| Crystal | Space group | System | Method | Remark | Result |
|---|---|---|---|---|---|
| ordered Hf$_{0.5}$Zr$_{0.5}$O$_{2}$ | Pc | (W$_{Hf}$–V$_{Zr}$) defect complex, polar orthorhombic phase, Hf and Zr in alternate (001) planes, charge -3, spin 1/2, about C1 symmetry, nucleus: O with 1 W at 1.77 Å and 1 Zr at 2.20 Å, 1.77 Å from the atom with the most spin | PBEsol on HSE06 geometries | - | isotropic part of the ¹⁷O hyperfine tensor 0.91 MHz; ¹⁷O dipolar hyperfine coupling T (A∥ = a$_{iso}$ + 2T) -2.40 MHz; ¹⁷O quadrupolar coupling constant C$_{Q}$ 1.20 MHz; atomic spin population (Voronoi partitioning) -0.006 electrons |
| MgO | Fm-3m | Zn on Mg's site, charge +1, spin 1/2, about D2h symmetry, nucleus: O with 6 Mg at 2.08 to 2.12 Å, 3.0 Å from the atom with the most spin, mean of 4 alike | PBEsol on HSE06 geometries | not a gapped ground state in this method | isotropic part of the ¹⁷O hyperfine tensor -0.42 MHz; ¹⁷O dipolar hyperfine coupling T (A∥ = a$_{iso}$ + 2T) -1.97 MHz; ¹⁷O quadrupolar coupling constant C$_{Q}$ -0.31 MHz; atomic spin population (Voronoi partitioning) 0.014 electrons |
| alpha-aluminium oxide | - | point defect Re$_{Al}$, charge +2, spin 1, about C1 symmetry, nucleus: O with 3 Al at 1.91 to 2.10 Å and 1 Re at 1.99 Å, 1.99 Å from the atom with the most spin | r2SCAN on HSE06 geometries | in a test radical the isotropic part was over 25% off the all-electron value | isotropic part of the ¹⁷O hyperfine tensor -4.64 MHz; ¹⁷O dipolar hyperfine coupling T (A∥ = a$_{iso}$ + 2T) -3.54 MHz |
| argutite (germanium oxide) | - | point defect Rh$_{Ge}$, charge 0, spin 1/2, about D2h symmetry, nucleus: O with 2 Ge at 1.88 Å and 1 Rh at 1.93 Å, 1.93 Å from the atom with the most spin, mean of 2 alike | r2SCAN on HSE06 geometries | in a test radical the isotropic part was over 25% off the all-electron value | isotropic part of the ¹⁷O hyperfine tensor -11.5 MHz; ¹⁷O dipolar hyperfine coupling T (A∥ = a$_{iso}$ + 2T) -15.8 MHz |
| monoclinic hafnium dioxide | - | (Sn$_{Hf}$–Cu$_{i}$) defect complex, charge +2, spin 1/2, about C1 symmetry, nucleus: O with 1 Cu at 1.91 Å, 2 Hf at 2.15 to 2.21 Å and 1 Sn at 2.17 Å, 1.91 Å from the atom with the most spin | r2SCAN on HSE06 geometries | in a test radical the isotropic part was over 25% off the all-electron value | isotropic part of the ¹⁷O hyperfine tensor -35.8 MHz; ¹⁷O dipolar hyperfine coupling T (A∥ = a$_{iso}$ + 2T) -18.8 MHz |
| tetragonal strontium titanium oxide | - | vanadium incorporated on the Ti sublattice, charge 0, spin 1/2, about C1 symmetry, nucleus: O with 1 V at 1.94 Å, 1 Ti at 1.95 Å and 2 Sr at 2.64 to 2.67 Å, 1.94 Å from the atom with the most spin | DD-PBE0 on HSE06 geometries | some of the distortion may be the host's own | isotropic part of the ¹⁷O hyperfine tensor 2.60 MHz; ¹⁷O dipolar hyperfine coupling T (A∥ = a$_{iso}$ + 2T) -4.45 MHz; ¹⁷O quadrupolar coupling constant C$_{Q}$ -2.15 MHz; atomic spin population (Voronoi partitioning) 0.022 electrons |
| monoclinic zirconium oxide | P2$_{1}$/c | (La$_{Zr}$–Ti$_{Zr}$) defect complex, charge 0, spin 1/2, about C1 symmetry, nucleus: O with 3 Zr at 2.06 to 2.14 Å, 2.68 Å from the atom with the most spin | HSE06 hybrid DFT | a lower, rearranged state exists | isotropic part of the ¹⁷O hyperfine tensor -5.81 MHz; ¹⁷O dipolar hyperfine coupling T (A∥ = a$_{iso}$ + 2T) -4.61 MHz; atomic spin population (Voronoi partitioning) 0.025 electrons; atomic s spin population ρ$_{s}$ (PAW sphere) 0.001 electrons; atomic p spin population ρ$_{p}$ (PAW sphere) 0.022 electrons |
| anatase titania | - | point defect Co$_{Ti}$, charge +2, spin 3/2, about C1 symmetry, nucleus: O with 3 Ti at 1.91 to 2.00 Å, 4.21 Å from the atom with the most spin, mean of 2 alike | r2SCAN on HSE06 geometries | a lower, rearranged state exists; in a test radical the isotropic part was over 25% off the all-electron value | isotropic part of the ¹⁷O hyperfine tensor -2.74 MHz; ¹⁷O dipolar hyperfine coupling T (A∥ = a$_{iso}$ + 2T) -2.07 MHz |
| rutile SnO2 | P42/mnm | Nb on Sn's site next to Zn on Sn's site, charge +1, spin 1, about C1 symmetry, nucleus: O with 2 Sn at 2.20 to 2.21 Å and 1 Zn at 2.22 Å, 2.88 Å from the atom with the most spin | r2SCAN on HSE06 geometries | in a test radical the isotropic part was over 25% off the all-electron value | isotropic part of the ¹⁷O hyperfine tensor -48.3 MHz; ¹⁷O dipolar hyperfine coupling T (A∥ = a$_{iso}$ + 2T) -59.4 MHz |
| InGaZnO4 | P2/m | Li on Zn's site next to Zn on Ga's site, Ga and Zn ordered in rows, charge -1, spin 1/2, about C1 symmetry, nucleus: O with 1 Li at 1.95 Å and 2 Zn at 1.97 to 2.01 Å, with the most spin | HSE06 hybrid DFT | - | isotropic part of the ¹⁷O hyperfine tensor -49.1 MHz; ¹⁷O dipolar hyperfine coupling T (A∥ = a$_{iso}$ + 2T) -130 MHz; ¹⁷O quadrupolar coupling constant C$_{Q}$ -15.0 MHz; quadrupole asymmetry parameter 0.22; atomic spin population (Voronoi partitioning) 0.877 electrons; atomic s spin population ρ$_{s}$ (PAW sphere) 0.013 electrons |
| α-quartz silicon dioxide | P3$_{2}$21 | (S$_{O}$–Sn$_{Si}$) defect complex, charge -1, spin 1/2, about C1 symmetry, nucleus: O with 2 Si at 1.61 Å, 3.33 Å from the atom with the most spin | HSE06 hybrid DFT | - | isotropic part of the ¹⁷O hyperfine tensor -18.6 MHz; ¹⁷O dipolar hyperfine coupling T (A∥ = a$_{iso}$ + 2T) -1.72 MHz; ¹⁷O quadrupolar coupling constant C$_{Q}$ -5.45 MHz; quadrupole asymmetry parameter 0.22; atomic spin population (Voronoi partitioning) 0.034 electrons; atomic s spin population ρ$_{s}$ (PAW sphere) 0.002 electrons |
| zircon-type hafnium orthosilicate | - | (La$_{Hf}$–Si$_{Hf}$) defect complex, charge -2, spin 1/2, about C1 symmetry, nucleus: O with 1 Si at 1.63 Å and 1 Hf at 2.09 Å, 2.2 Å from the atom with the most spin | DD-PBE0 on HSE06 geometries | - | isotropic part of the ¹⁷O hyperfine tensor -43.7 MHz; ¹⁷O dipolar hyperfine coupling T (A∥ = a$_{iso}$ + 2T) -8.32 MHz; atomic spin population (Voronoi partitioning) 0.056 electrons |